First-principles data

Within LDA, orthorhombic Pd₆Ti₂HfZr₃ [Cmmm] (remark: doubtful: it includes the strain energy of another functional's geometry) is found to have an energy of mixing from ZrTiPd2 and ZrHfPd2 in the P4/mmm structure of 3.245 meV/atom.